DFT-r2SCAN predicts that Cm(SO4)(OH) (P21/c) has a largest spin moment within a sphere of 6.47 μB and a best other order less best altermagnet of -5.0 meV per magnetic atom.
DFT-HSE06 predicts that C16H12N2NiO8S4 (P-1) has a calculated least direct gap of 2.65 eV and a calculated band gap with spin-orbit coupling of 2.62 eV.
DFT-r2SCAN gives β-TiFeH (Pmma) a states at the Fermi level of 0.39 per eV per atom.
DFT-r2SCAN gives YMg3Ag2 (C2/m) an interband ε2 (0.5 eV) of 112, an interband ε2 (0.75 eV) of 64, an interband ε2 (1 eV) of 36, an interband ε2 (1.25 eV) of 24, an interband ε2 (1.5 eV) of 19 and an interband ε2 (2 eV) of 15.
DFT-r2SCAN gives MnPd8Au2 (C2/m) a site moments (Mn) of 4.20 μB and a site moments (Au) of 0.04 μB.
DFT-r2SCAN predicts that YBi7Ti6O24 (P1) has an elastic constant (C11) of 221 GPa, an elastic constant (C12) of 35.1 GPa, an elastic constant (C13) of 72.0 GPa, an elastic constant (C22) of 179 GPa, an elastic constant (C23) of 50.9 GPa and an elastic constant (C33) of 114 GPa.
DFT-r2SCAN gives NiPt3 (P4/mmm) (remark: metallic, and in good metals electrons carry most of the heat) an electronic thermal conductivity by Wiedemann Franz at 300 K (PBEsol) of 95 W/(m K), a bulk over shear modulus of 2.68, a longitudinal sound speed of 4.50 km/s, a transverse sound speed of 2.25 km/s, a mean sound speed of 2.52 km/s, a Debye temperature of 310 K and a minimum lattice thermal conductivity of 0.85 W/(m K).
DFT-r2SCAN gives Zr3PdPt2Zn3 (P-62m) a colour CIELAB (L*) of 80, a colour CIELAB (a*) of -1, a colour CIELAB (b*) of 4 and a colour CIELAB (C*) of 4.
DFT-r2SCAN predicts that ZrCuZn (P-62m) has a volume of 16.1 Å³ per atom.
DFT-r2SCAN gives YScMg2 (P4/mmm) a field gradient Vzz (Mg) of -0.07 ×10²¹ V/m², a field gradient's asymmetry (Mg) of 0.00, a quadrupole coupling size (Mg) of 0.327 MHz and a highest NQR line (Mg) of 0.098 MHz.
DFT-r2SCAN predicts that RbK2Cu2F7 (I4/mmm) has a nearest neighbours (Cu–F) of 1.93 Å, a nearest neighbours (K–F) of 2.62 Å and a nearest neighbours (Rb–F) of 2.87 Å.
DFT-r2SCAN gives Cu3Al (P4/mmm) a permittivity at 633 nm (ε1) of -14 and a permittivity at 633 nm (ε2) of 5.9.
DFT-r2SCAN gives Pd5TlAs (P4/mmm) a calculated band gap of 0.00 eV.
DFT-r2SCAN predicts that Ba4OF6 (P42/nmc) has an electron effective mass of 0.60 electron masses.
DFT-r2SCAN gives Hf3Co2Cu (Cmmm) a nearest neighbours (Hf–Co) of 2.74 Å and a nearest neighbours (Hf–Cu) of 2.76 Å.
r2SCAN+rVV10 gives KAs2F7 (P21/c) an electron mass (along c) of 1.5 m_e, an electron mass (along b) of 4.0 m_e and an electron mass (normal to the bc plane) of 34 m_e.
DFT-r2SCAN predicts that Y2MnInC (P4/mmm) has a states at the Fermi level of 0.38 per eV per atom.
DFT-r2SCAN gives Y7Pd2Zn (P4/mbm) a hydrostatic bulk modulus of 56.7 GPa.
DFT-r2SCAN predicts that CaLa2SnO6 (R-3) has a mean Bader charge (Ca) of 1.56 e, a mean Bader charge (La) of 2.13 e, a mean Bader charge (Sn) of 2.53 e and a mean Bader charge (O) of -1.39 e.
DFT-r2SCAN gives Ca3LaCo8P8 (P4/mmm) a magnetic moment of 0.29 μB per atom.
DFT-r2SCAN gives CsAsF6 (R-3) a volume of 17.0 Å³ per atom.
DFT-r2SCAN predicts that VMoPt4 (Pmmm) has a states at the Fermi level of 0.50 per eV per atom.
DFT-r2SCAN predicts that Zr2SbP (P63/mmc) has a states at the Fermi level per eV per atom of its element (Zr 4d) of 0.44, a states at the Fermi level per eV per atom of its element (Sb 5s) of 0.006, a states at the Fermi level per eV per atom of its element (Sb 5p) of 0.041 and a states at the Fermi level per eV per atom of its element (P 3p) of 0.023.
DFT-r2SCAN gives Bi3Ga5O12 (Ia-3d) a nearest neighbours (Ga–O) of 1.86 Å and a nearest neighbours (Bi–O) of 2.43 Å.